First-principles data

Formula & Space group & System & Theory & Result \\
\hline
monoclinic ordered Si0.5Ge0.25Sn0.25 & Cm, monoclinic & (010)-oriented surface, thickness t = 7.7 Å & DFT-PBEsol & mean nearest-neighbor separation 2.504 Å; height difference between the highest and lowest nuclei in the film 5.351 Å; minimum interatomic distance 2.375 Å \\
Al3B2P5 & Imm2 & (100) surface, 7.2 Å film & DFT-PBE & mean nearest-neighbor separation 2.112 Å; height difference between the highest and lowest nuclei in the film 6.418 Å; minimum interatomic distance 1.932 Å \\
wurtzite InN & P63mc & (10-10) surface, 9.2 Å film & DFT-PBEsol & mean nearest-neighbor separation 2.089 Å; height difference between the highest and lowest nuclei in the film 7.157 Å; minimum interatomic distance 2.035 Å \\
monoclinic Al8 Co3 & C2/m, monoclinic & (100)-oriented surface, thickness t = 8.1 Å & DFT (LDA) & mean nearest-neighbor separation 2.390 Å; height difference between the highest and lowest nuclei in the film 7.554 Å; minimum interatomic distance 2.341 Å \\
A-type Y2O3 & P-3m1 & (0001) surface, 5.8 Å film & DFT-PBEsol & mean nearest-neighbor separation 2.265 Å; height difference between the highest and lowest nuclei in the film 4.162 Å; minimum interatomic distance 2.195 Å \\
CuSe & Pmmn & sheet, 2 layers & PBE+D3(BJ) & mean nearest-neighbor separation 2.412 Å; vertical distance between the top and bottom atoms 10.10 Å; average spacing between neighboring layers 6.374 Å \\
orthorhombic Si6 Ti2 W1 & C222, orthorhombic & (001)-oriented surface, thickness t = 19.4 Å & DFT-PBEsol & mean nearest-neighbor separation 2.542 Å; height difference between the highest and lowest nuclei in the film 17.37 Å; minimum interatomic distance 2.519 Å \\
rhombohedral Re1 S1 Se1 & R3m, rhombohedral & two-dimensional crystal, 1 layer thick & PBE+D3(BJ) & mean nearest-neighbor separation 2.445 Å; vertical distance between the top and bottom atoms 3.454 Å; unit-cell edge length a 3.089 Å \\
orthorhombic Si1 Ti2 Zn1 & Pmmm, orthorhombic & (110)-oriented surface, thickness t = 6.7 Å & DFT-PBEsol & mean nearest-neighbor separation 2.673 Å; height difference between the highest and lowest nuclei in the film 4.681 Å; minimum interatomic distance 2.628 Å \\
CoN & F-43m & (110) surface, 9.0 Å film & DFT-PBE & mean nearest-neighbor separation 1.802 Å; height difference between the highest and lowest nuclei in the film 7.622 Å; minimum interatomic distance 1.746 Å \\
HfCoNiSi2 & I-4m2 & (100) surface, 7.5 Å film & DFT-PBE & mean nearest-neighbor separation 2.322 Å; height difference between the highest and lowest nuclei in the film 6.028 Å; minimum interatomic distance 2.201 Å \\
TaAl & R-3m & (11-20) surface, 8.8 Å film & DFT-PBE & mean nearest-neighbor separation 2.772 Å; height difference between the highest and lowest nuclei in the film 7.125 Å; minimum interatomic distance 2.719 Å \\
L12 Pd3Fe & - & (111)-oriented surface, thickness t = 6.6 Å & DFT-PBEsol & mean nearest-neighbor separation 2.646 Å; height difference between the highest and lowest nuclei in the film 4.408 Å; minimum interatomic distance 2.615 Å \\
monoclinic S8 Sn1 Ti2 Zr1 & Pm, monoclinic & two-dimensional crystal, 2-layer stack & PBE+D3(BJ) & mean nearest-neighbor separation 2.452 Å; vertical distance between the top and bottom atoms 8.867 Å; average spacing between neighboring layers 5.723 Å \\
beta-Ag2Te & P2_1/c, monoclinic & (010)-oriented surface, thickness t = 6.6 Å & DFT-PBEsol & mean nearest-neighbor separation 2.713 Å; height difference between the highest and lowest nuclei in the film 5.851 Å; minimum interatomic distance 2.685 Å \\
monoclinic S6 Sn2 Ti1 & C2/m, monoclinic & two-dimensional crystal, 1 layer thick & PBE+D3(BJ) & mean nearest-neighbor separation 2.503 Å; vertical distance between the top and bottom atoms 2.981 Å; unit-cell edge length a 3.568 Å; b 18.75 Å \\